r²SCAN predicts that a neutral In-on-Ga antisite (site 1 of 3) in InGaAs2 (P1) (24-atom simulation cell, with respect to the elemental phases) has a defect formation energy of 0.03 eV.